BHOC(CH<sub>3</sub>)(CHC(CH<sub>3</sub>)(O)) adsorbed on the Ir (100) facet by rev-vdW-DF2 -> longest C-C bond length within the adsorbate 1.52 Å